bixbyite In2O3 (Ia-3), Mg on In's site next to Mo on In's site, charge +1, spin 1/2, on the In site with 6 O at a mean 2.18 Å and the In site with 6 O at a mean 2.19 Å, about C1 symmetry, nucleus: In with 6 O at 2.12 to 2.29 Å, 3.34 Å from the atom with the most spin
functional: DD-PBE0 on HSE06 geometries
spin density integrated over the atom's Voronoi cell: 0.012 electrons

surface reaction W(C<sub>2</sub>H<sub>4</sub>)Br_ads → WBr_ads + C<sub>2</sub>H<sub>4</sub>_ads over W(110)
functional: rev-vdW-DF2
W–C distance in the transition state, breaking bond: 3.65 Å
magnitude of the imaginary frequency at the transition state in the rigid-slab approximation: 56 cm⁻¹
q<sub>ads</sub>(TS), net Bader charge: -1.01 e
ZPE difference between transition state and initial state: -0.02 eV

interstitial O near the interface of SiO2 on Si0.5Ge0.5(001) strained to Si, 0.3 Å into the amorphous SiO2 from interface 1, bonded to 2 Si at charge 0, bonded to 2 Si at charge -2
functional: HISS
remark: one site in one model; its rebonding leaves an atom further out short of a bond; the same calculation in HSE06 missed its lab check
U_eff = E(q+1) + E(q−1) − 2E(q) at q = -1: -2.75 eV

wurtzite cadmium selenide, Sc<sub>Cd</sub> center, dopant-favourable growth limit, (Δμ_Sc, Δμ_Cd) = (-2.78, 0) eV with respect to the elements
functional: r²SCAN+rVV10 with HSE06 band edges + a hydrogenic model with r²SCAN's band mass
remark: not checked against measurements
defect formation energy ΔH<sub>D</sub>,q (q = 0, E<sub>F</sub> = E<sub>V</sub>): 0.90 eV

gallium zinc oxide (amorphous, 2 Ga per 1 Zn), O atom (neighbours Ga at 1.83 Å (which has 4 O), Zn at 1.89 Å (4 O), Zn at 1.90 Å (4 O); 2.83 Å from the defect) at an O vacancy holding one H (charge +1; as H on metal; the missing O was bonded to 2 Ga and 1 Zn; nearest metals Ga at 1.7 Å, Zn at 3.0 Å, Ga at 3.0 Å, Ga at 3.2 Å and Ga at 3.5 Å)
functional: HSE06 ΔSCF on r²SCAN geometries
remark: not checked against measurements; a learned potential made the glass; includes a lasting rearrangement of the glass; without the cell's charged background, about 0.2 eV higher per unit of positive charge
XPS chemical shift ΔE<sub>b</sub> of the O 1s level relative to its mean in the defect-free film: -0.26 eV

gaseous SiF2(NH3), name: amminedifluorosilicon
functional: binary-encounter-Bethe (BEB) theory on G0W0 levels//ωB97X-D3(BJ)
remark: not checked against measurements
σ<sub>ion</sub> (total, electron impact, 10 eV): 0.226 Å²
σ<sub>ion</sub> (total, electron impact, 12 eV): 0.604 Å²
σ<sub>ion</sub> (total, electron impact, 15 eV): 1.16 Å²
σ<sub>ion</sub> (total, electron impact, 20 eV): 2.64 Å²
σ<sub>ion</sub> (total, electron impact, 30 eV): 5.23 Å²
σ<sub>ion</sub> (total, electron impact, 50 eV): 7.65 Å²

Si<sub>3</sub>N<sub>4</sub>/GaN(1-100) interface with a nearby nitrogen vacancy, at a depth of 5.2 Å in amorphous Si<sub>3</sub>N<sub>4</sub> from interface 2, 3-fold coordinated by Si
functional: hybrid DFT (HSE06)
remark: one site in one model; shallow levels aren't counted; its rebonding leaves an atom further out short of a bond
stable charge state q at E<sub>F</sub> = E<sub>V</sub> (GaN): 3 e
most stable defect charge when the Fermi energy is at the bottom of the GaN conduction band: 1 e

GaP(110) slab, otherwise clean, reaction Ga(C2H5)2* → GaC2H5* + H* + C2H4(g) (β-hydride elimination; the group's β H atom goes to a surface Ga atom that is three or more bonds from its site) at two bonded surface atoms (Ga-H and P-Ga(C2H5)2), 1.25 nm² surface cell
functional: HSE06-D3(BJ)//r²SCAN+rVV10
remark: not checked against measurements
reaction energy to the separated products: 1.53 eV
ΔE to the adsorbed products (before desorption): 0.87 eV
energy change on desorption of the product molecule (adsorbed → gas): 0.66 eV

decomposition of adsorbed Zn(C<sub>2</sub>H<sub>5</sub>)<sub>2</sub> to adsorbed Zn(C<sub>2</sub>H<sub>5</sub>) and adsorbed C<sub>2</sub>H<sub>5</sub> on Ru(0001) with 15.7 preadsorbed Zn atoms per nm², 1.02 nm² surface supercell
functional: optB88-vdW//rev-vdW-DF2
remark: the same calculation in rev-vdW-DF2 missed its lab check on clean surfaces' barriers
activation energy (E<sub>a</sub>) relative to the adsorbed reactant state: 0.16 eV
TS energy vs. gas-phase reactant: -0.43 eV

the reaction IrH(PF3)4* → IrH(PF3)3* + PF3* on Ir(111) precovered with 5.0 P per nm², 1.61 nm² cell
functional: optB88-vdW//rev-vdW-DF2
remark: the same calculation in rev-vdW-DF2 missed its lab check on clean surfaces' barriers; the surface itself rearranges; the layer rearranges into a higher form than its reference, and a lower one may exist
reverse E<sub>a</sub> relative to isolated adsorbed products: 2.05 eV

amorphous HfOF2, reaction HfH2* + F* + H2(g) → HfH3* + HF(g) at a top Hf atom (originally bonded to 6 F), 1.39 nm² cell
functional: r²SCAN+rVV10
remark: not checked against measurements; one site of one small amorphous model
energy of reaction for ligand uptake: 1.45 eV

elementary step Ni(CH<sub>3</sub>C(O)CHC(CH<sub>2</sub>)O)_ad → Ni_ad + CH<sub>3</sub>C(O)CHC(CH<sub>2</sub>)O_ad on aluminum-terminated NiAl(100)
functional: harmonic transition-state theory on r²SCAN+rVV10//rev-vdW-DF2
remark: the same calculation in rev-vdW-DF2 missed its lab check on barriers
base-10 logarithm of the forward reaction rate constant in s⁻¹ at 200 °C: 0.5
base-10 logarithm of the forward reaction rate constant in s⁻¹ at 300 °C: 2.6
base-10 logarithm of the forward reaction rate constant in s⁻¹ at 400 °C: 4.1
log10 of the site-normalized backward rate constant in s⁻¹ at unit coverages, 300 °C: 0.5

dried amorphous SiO2, with strained, exposed Si and 1.4 free OH per nm², band of the Si-O stretch of O bonded to Hf and Si (mixed with the Hf-O stretch of O bonded to Hf and Si; one mode per cell) at the reacting site after the step O-H* + HfCl4 → O-HfCl3* + HCl, 1.5 nm² cell
functional: r²SCAN+rVV10
remark: one small patch, and a learned potential made the glass; the product may have lower forms
share of the assigned vibration in the band: 66 %

theta-aluminum oxide, Mg<sub>Al</sub>–H<sub>i</sub>, charge +1, spin 1/2, on the Al site with 6 O at a mean 1.93 Å, about C1 symmetry, nucleus: Al with 4 O at 1.73 to 1.83 Å, 1.83 Å from the atom with the most spin
functional: hybrid DFT (HSE06)
remark: HSE06, which gave the structure, may spread the hole too far
²⁷Al C<sub>Q</sub>: 10.1 MHz
EFG asymmetry parameter η: 0.36
spin density integrated over the atom's Voronoi cell: -0.003 electrons
net s-electron spin within the atom's projector augmented-wave sphere: -0.003 electrons
net p-electron spin within the atom's projector augmented-wave sphere: -0.005 electrons
d-orbital spin population in the atom's PAW sphere: 0.001 electrons

the reaction NiCpN* → NiN* + (Cp)* on Al-terminated Ni2Al3(10-11)
functional: optB88-vdW//rev-vdW-DF2
remark: this method puts whole depositions too far uphill
reaction energy E<sub>rxn</sub>, non-interacting separate adsorbates: 0.61 eV

indium zinc oxide (amorphous, 5 In per 1 Zn), In atom (bonded to 5 O; to 6 O without the defect; 3.92 Å from the defect) at an O vacancy holding one H (charge -1; as H on metal; the missing O was bonded to 4 In; nearest metals In at 1.9 Å, In at 2.0 Å, In at 2.3 Å, In at 2.9 Å and Zn at 3.7 Å)
functional: LAK on r²SCAN geometries
remark: such values missed their lab check, which had only other elements; a learned potential made the glass; it may ionize in a larger cell; metals trap two of the electrons, and in HSE06 such forms are almost never as stable as charge +1
¹¹⁵In C_Q: -283 MHz

O<sub>3</sub>* on Rh(211) at an EtCp precoverage of 1.7 nm⁻², 1.78 nm² surface supercell
functional: rev-vdW-DF2
remark: this method missed its lab check on clean surfaces; includes a transfer of charge that depends on the cell, and is probably overstated; an adsorbed state may be short-lived; only a state on top of the layer, and a chemisorbed one may have been missed; it may split as it lands
adsorption energy ΔE<sub>ads</sub> (exothermic negative): -0.83 eV

SnF<sub>3</sub>–OSn(OH)<sub>3</sub> + H2O (aqueous Sn–O cleavage, SnO<sub>2</sub> cluster model), microsolvated by 3 additional waters, hydrolysis in pure water
functional: LC-ωPBE-D3(BJ)/SMD//B3LYP-D4
remark: this method missed its lab check; includes the metal's uptake of water; the metal may hold too few waters; forms with a further bridge, which can be much lower, were left out
free energy of the pre-reaction complex with respect to the isolated reactants at 25 °C: -169.8 kJ/mol
Gibbs energy of activation Δ‡G from separated reactants (tin–oxygen bond cleavage, T = 25 °C): -101.5 kJ/mol
relative Gibbs energy of the post-reaction complex (25 °C, separated reactants as zero): -139.9 kJ/mol

GaS multilayer of 4 layers with stacking sequence AbbA, BccB, CbbC, BaaB, sites labeled bottom to top, uppercase for anions and lowercase for cations
functional: r²SCAN+rVV10
unit-cell parameter frozen at the single-layer value: 3.576 Å

surface reaction MoO<sub>2</sub>Br<sub>2</sub>_ads → MoO<sub>2</sub>Br_ads + Br_ads on Mo(321) with 7.2 × 10¹⁴ cm⁻² of preadsorbed CH<sub>3</sub>, 1.11 nm² surface supercell
functional: r²SCAN+rVV10//rev-vdW-DF2
remark: the same calculation in rev-vdW-DF2 missed its lab check on clean surfaces' barriers; the layer rearranges into a higher form than its reference, and a lower one may exist; the search may have missed a lower arrangement of the layer; further bonds break past the saddle
activation energy (E<sub>a</sub>) relative to the adsorbed reactant state: 0.77 eV
TS energy vs. gas-phase reactant: -3.43 eV

gaseous ScCl2(NHtBu), name: (tert-butylamido)dichloroscandium
functional: G0W0@ωB97X-D3(BJ)//ωB97X-D3(BJ)
remark: not checked against measurements
electron binding energy of occupied level 7, numbered downward from the highest with degenerate levels taken together: 12.5 eV
electron binding energy of occupied level 8, numbered downward from the highest with degenerate levels taken together: 12.5 eV
electron binding energy of occupied level 9, numbered downward from the highest with degenerate levels taken together: 12.8 eV
electron binding energy of occupied level 10, numbered downward from the highest with degenerate levels taken together: 13.5 eV
electron binding energy of occupied level 11, numbered downward from the highest with degenerate levels taken together: 13.5 eV
electron binding energy of occupied level 12, numbered downward from the highest with degenerate levels taken together: 14.4 eV

oxygen vacancy (V_O) in amorphous indium tin zinc oxide with In:Sn:Zn = 1:1:1, site-averaged value
functional: DD-PBE0
remark: a learned potential made the glass; not checked against measurements; only 9 of 24 sites gave a value; in r2SCAN it would probably ionise first at most sites; a larger cell would probably lower r2SCAN's barrier at most sites
lowest one-hop vacancy diffusion barrier, q = 0: 1.60 eV

transition state for protolytic elimination of HI from TiI4 + CH3C(O)OH to form Ti(CH3C(O)O)I3 in the gas phase, singlet reaction channel
functional: ωB97X-D3(BJ)
imaginary frequency magnitude: 116 cm⁻¹
sum of Hirshfeld atomic charges Σq over the fragment from reactant 1: 0.01 e

rutile tin dioxide (P4<sub>2</sub>/mnm, no. 136), Pt<sub>Sn</sub> center
functional: G0W0@r²SCAN + r²SCAN relaxation energies
remark: spin-orbit coupling matters here, and is left out; less sure for a partly filled d or f shell; the host's gap may be too narrow; not converged with the cell's size; not checked against measurements
trap level E<sub>t</sub> − E<sub>v</sub> (+/0): 1.05 eV

gas-phase abstraction from Ga(C<sub>2</sub>H<sub>5</sub>)<sub>3</sub> by atomic chlorine to form Ga(CH<sub>3</sub>CH)(C<sub>2</sub>H<sub>5</sub>)<sub>2</sub> and HCl
functional: PBE0-D3(BJ)//ωB97X-D3(BJ)
remark: the same calculation in ωB97M-V missed its lab check on activation energies; the saddle lies below the separated products
ΔH‡(298 K) relative to separated reactants on the doublet surface: -75.4 kJ/mol

otherwise H-terminated Si(110), band of the Ge-Cl stretch of Cl bonded to Ge (one mode per cell) at the reacting site after the step SiH2Cl2(g) → SiH2Cl* + Cl* (at two bonded surface atoms (bare Ge and bare Ge)), 1.3 nm² supercell
functional: rev-vdW-DF2
remark: the product may have lower forms
average length of the stretching bonds: 2.228 Å

C on O's site with added F near the interface of amorphous Al2O3 on amorphous InGaZnO4, 1.2 Å into the amorphous InGaZnO4 from interface 1
functional: DFT (r2SCAN)
remark: one site in one model; one charge is only metastable; the glass itself may hold the carrier; includes a wider rearrangement of the stack; its depth differs with its charge; the same calculation in HSE06 missed its lab check
trap energy E<sub>T</sub> − E<sub>V</sub> for the 0/-1 transition, with respect to the a-InGaZnO<sub>4</sub> valence band: 2.24 eV

bare β-Si3N4(10-10), C atom (bonded to 2 H, C and Zn; C-C 1.53 Å, C-Zn 1.99 Å) of intact adsorbed ZnEt2, coverage 0.76 per nm²
functional: r²SCAN ΔSCF on r²SCAN+rVV10 geometries
remark: its lab check passed, but had no case like this; at best metastable, as a reacted form is lower
C 1s binding energy (referenced to the vacuum level of the adsorbate-free surface, calibrated to one measured line): 287.82 eV

substitutional Cl on the Co site at the coincidence-site interface of Si-terminated CoSi<sub>2</sub>(111) and Si-terminated 3C-SiC(111), solute in place of Co, 1.9 Å away from the interface plane, areal density one solute per 1.10 nm², 9:13 cell matching, rotation angle 13.9°, SiC in-plane strains of 1.5% and 1.5%
functional: DFT (r2SCAN)
remark: not checked against measurements; an idealized interface, with no sites tried inside the SiC; a lower, rearranged form isn't counted
E<sub>seg</sub> relative to a substitutional site in bulk CoSi<sub>2</sub> (negative if bound): -0.68 eV

LiF (lithium fluoride) (Fm-3m, no. 225), (111)-oriented surface, step-cut slab, t = 16.1 Å, 2D cell parameters 5.64 Å, 5.64 Å and 60°
functional: DFT (r2SCAN)
remark: a lower structure may be missing; may depend on the slab's thickness; on a k-mesh that may miss the band edges
theoretical slab E<sub>g</sub> (incl. surface states): 6.74 eV

the gas-phase dissociative ionization e⁻ + P(NEtMe)2(OH) → P(NEtMe)(OH)⁺ + NEtMe + 2 e⁻
functional: ωB97M-V//ωB97X-D3(BJ)
remark: not checked against measurements
0 K thermochemical limit for the reaction: 8.84 eV

Mo<sub>2</sub>C (dimolybdenum carbide) (Pbcn, no. 60), Pt<sub>Mo</sub> center
functional: PBEsol on r²SCAN geometries
remark: not checked against measurements
heat of solution of platinum (references: bulk Pt and bulk Mo): 1.62 eV